Simulation summary

Q: What does rev-vdW-DF2 give for N on S's site beside N on S's site in the same plane in free-standing monolayer 2H-WS2 (remark: not checked against measurements)?
A: The formation energy when neutral (from N2 gas and α-S) is 2.95 eV.